Simulation summary

[r²SCAN] LiScGe2O6 (Pmn21): magnetic moment = 0.0 μB per atom
[a study of an altermagnet's splitting in HSE06 (with r2SCAN+rVV10's k-mesh correction)] CoFeO(PO4) (C2/c): mean altermagnetic splitting in HSE06 = 0.097 eV